Simulation summary

TiAlCoCu2 in Cmcm, no. 63 by MACE-MPA-0 (machine-learned potential) -> E_form -0.39 eV atom⁻¹